According to PBE, K2FeCl6 (Fm-3m, no. 225) has a density ρ of 2.41 g/cm^3, a decomposition energy (negative if stable) of 21 meV/atom, a cohesive energy of 2.97 eV atom⁻¹ and a density of states at the Fermi level of 0.39 per eV per atom.
According to G₀W₀@r²SCAN, smithsonite (ZnCO3) (R-3c) has a computed Eg,dir − Eg (G0W0, no excitonic effects) of 0.97 eV.
According to r²SCAN, Ba4Zn3Ga5 (P-6m2, no. 187) has a computed band gap Eg of 0.00 eV.
At the r²SCAN+U level, Co2O3 (R-3, no. 148) shows a density ρ of 6.00 g/cm^3. Experiment gives Co2O3 (hexagonal) a density of 5.18 g/cm³.
At the r²SCAN+rVV10 level, Rb2AsS3 (C2/m, no. 12) shows a magnetic moment of 0.00 μB/atom.
According to r²SCAN+U, Be3Fe2Zr3O12 (Ia-3d, no. 230) has a ΔHf of -2.99 eV atom⁻¹.
At the r²SCAN+rVV10 level, Ag2CuTaSe4 (P-42m) shows a magnetic moment of 0.00 μB/atom.
At the DD-r²SCANH level, BeP2O6 (I-42d, no. 122) shows a computed band gap Eg of 11.09 eV.